Computed values

Crystal; Symmetry; Case; Theory; Remark; Result
reaction La(NH2)3(g) + e⁻ → La(NH2)2⁺(g) + NH2(g) + 2e⁻; -; -; B2GP-PLYP-D3(BJ)//ωB97X-D3(BJ); not checked against measurements; thermochemical threshold at 0 K 8.87 eV
gaseous PtBr(CO); -; name: bromo(carbonyl)platinum; PBE0-D3(BJ)//ωB97X-D3(BJ); "not checked against measurements; includes a large, rough spin-orbit shift"; "vertical EA 3.30 eV; AEA 3.50 eV"
reaction Pt(MeCp)(CH3)3* + H* → Pt(CH3)3* + MeCpH* on Si-terminated PtSi(011) (axes b < a < c); -; MeCpH: 1-methylcyclopentadiene; harmonic transition-state theory on r²SCAN+rVV10//rev-vdW-DF2; "the same calculation in rev-vdW-DF2 missed its lab check on barriers; the saddle is only one stage's, and another may be higher; a much lower path may exist; DFT didn't follow the whole path"; "log10 k_fwd (s⁻¹ per site, unit coverages) at 200 °C -4.1; log10 k_fwd (s⁻¹ per site, unit coverages) at 300 °C -1.3; log10 k_fwd (s⁻¹ per site, unit coverages) at 400 °C 0.6; log10 of the reverse rate coefficient in s⁻¹ per surface site at 300 °C, for unit coverages of the reacting species -20.3"
SrNb4O6; P4/mmm, no. 123; DFT-r2SCAN optimised crystal structure; r²SCAN with spin–orbit coupling + Boltzmann transport with a constant mean free path; "the same calculation in r2SCAN missed its lab check; the mean Hall coefficient's sign depends on the scattering that is assumed; so anisotropic that a polycrystal's value can lie far from the mean; numerically unsure, as it hardly conducts in one direction"; "weak-field ordinary Hall coefficient at 295 K with the magnetic field along the a axis 9.38 ×10⁻¹⁰ m³/C; low-field ordinary Hall coefficient R_H at 295 K for B ∥ c -2.94 ×10⁻¹⁰ m³/C; orientationally averaged weak-field ordinary Hall coefficient at 295 K 5.27 ×10⁻¹⁰ m³/C"
monolayer of GeS isostructural with SnS; -; coherent single-domain switching under +4% biaxial strain, lattice vectors fixed; LDA; not checked against measurements; ferroelectric switching barrier 127.29 meV per 4-atom cell
h-BN; P63/mmc; Rh on B's site; r²SCAN+rVV10; the spin is unsure; "local magnetic moment on the Rh atom in charge state -1, within its PAW sphere 0.51 Bohr magnetons; local magnetic moment on the Rh atom in charge state -3, within its PAW sphere 0.55 Bohr magnetons"
gas-phase dissociative ionization e⁻ + SiH(NEt2)2 → Si(NEt2)2⁺ + H + 2 e⁻; -; -; B2GP-PLYP-D3(BJ)//ωB97X-D3(BJ); not checked against measurements; thermochemical threshold at 0 K 8.91 eV
amorphous form of AlOF; -; reaction Al* + 3 F* → Al vacancy + AlF3(g) at a top Al atom (originally bonded to 4 F and 2 O), restructured surface, 1.39 nm² supercell; HSE06-D3(BJ)//r²SCAN+rVV10; "not checked against measurements; one site of one small amorphous model"; energy change on desorption of the etch product 5.27 eV
Cl⁻ formation from gaseous Mg(SiH3)Cl by electron-induced ion-pair dissociation, leaving Mg(SiH3)⁺; -; -; B2GP-PLYP-D3(BJ)//ωB97X-D3(BJ); not checked against measurements; thermochemical threshold at 0 K 7.70 eV
exchange equilibrium [Ge(HO2)(OH)5]^2- + H2O2 <=> [Ge(HO2)2(OH)4]^2- + H2O in aqueous medium; -; ligand, in any protonation state: peroxide; r²SCAN-D4/SMD//B3LYP-D4 with no outer waters; not checked against measurements, and ωB97M-V/SMD's mean absolute error on binding constants is 8.1 log units; common logarithm of the reaction equilibrium constant at 25 °C 4.4
CrB-type YSi; -; r2SCAN cell and atomic positions, with b > a > c; r²SCAN with spin–orbit coupling; -; "ballistic-limit conductance per cross-sectional area, current crossing the (001) plane 0.692 ×10¹⁵ S/m²; ballistic-limit conductance per cross-sectional area, current crossing the (100) plane 0.189 ×10¹⁵ S/m²; ballistic-limit conductance per cross-sectional area, current crossing the (010) plane 0.282 ×10¹⁵ S/m²; ballistic-limit conductance per cross-sectional area, current crossing the (110) plane 0.208 ×10¹⁵ S/m²; ballistic-limit conductance per cross-sectional area, current crossing the (101) plane 0.533 ×10¹⁵ S/m²; ballistic-limit conductance per cross-sectional area, current crossing the (011) plane 0.656 ×10¹⁵ S/m²"
Ti2CN; I41/amd; interstitial Co, an ordered alloy; PBEsol on r²SCAN geometries; not checked against measurements; heat of solution of Co from bulk cobalt 5.33 eV
ionizing collision of an electron with a free SiHCl2Br molecule producing SiHCl2 + Br⁺ + 2e; -; -; CCSD(T)//ωB97X-D3(BJ); not checked against measurements; thermochemical threshold at 0 K 15.63 eV
trigonal YOF; -; point defect Ru(i); r²SCAN with HSE06 band edges; "a lower state may be missing; such peaks were too low in GaN"; emission peak energy for radiative hole capture in charge state +1 2.47 eV
surface-bound CH2CHCH on silicon-terminated TaSi2(10-12); -; -; RPBE//rev-vdW-DF2; the same calculation in rev-vdW-DF2 missed its lab check; formation energy (reference species: CH4(g), H2(g)) 3.43 eV
beta-Si3N4; P6_3/m, no. 176; Va(N)-C(N) complex, charge +1, spin 1/2, on the N site with 3 Si at a mean 1.74 Å and the N site with 3 Si at a mean 1.74 Å, about C1 symmetry, nucleus: N with 3 Si at 1.72 to 1.74 Å, 2.8 Å from the atom with the most spin; PBEsol on HSE06 geometries; this charge is never the stable one; "¹⁴N isotropic hyperfine coupling constant 6.00 MHz; dipolar hyperfine coupling T of ¹⁴N (A∥ = A_iso + 2T) 1.72 MHz; ¹⁴N nuclear quadrupole coupling constant -1.93 MHz; ∫(ρ↑ − ρ↓) dV over the atom's Voronoi cell 0.033 electrons"